Cs₂AgF₆ in I4/mmm, #139 / r²SCAN / calculated band gap: 0.66 eV
PdBrCl in P2₁/m, #11 / HSE06 / calculated band gap: 2.01 eV